DFT results

Calculations on Sn6SiO8 (space group F-43m, #216) with r²SCANh yield an optical permittivity ε_opt of 4.77, a frequency of the lowest-lying optic mode at the zone centre of -97 cm⁻¹ and a wavenumber of the highest vibrational mode at the Brillouin zone center with TO–LO splitting of 871 cm⁻¹.

With r²SCAN0, we obtain for Mg2CdO3 (space group P-3m1, #164) an optical permittivity ε_opt of 3.43, a frequency of the lowest-lying optic mode at the zone centre of 137 cm⁻¹ and a wavenumber of the highest vibrational mode at the Brillouin zone center with TO–LO splitting of 678 cm⁻¹.

Calculations on BaMo2O3(PO4)(P2O7) (space group Cc) with HSE06, on the structure from r²SCAN+U yield an optical permittivity ε_opt of 3.61.

Calculations on tricalcium tungstate (Ca3WO6) (space group R-3, #148) with HSE06 yield an optical permittivity ε_opt of 3.49, a frequency of the lowest-lying optic mode at the zone centre of 104 cm⁻¹ and a wavenumber of the highest vibrational mode at the Brillouin zone center with TO–LO splitting of 828 cm⁻¹.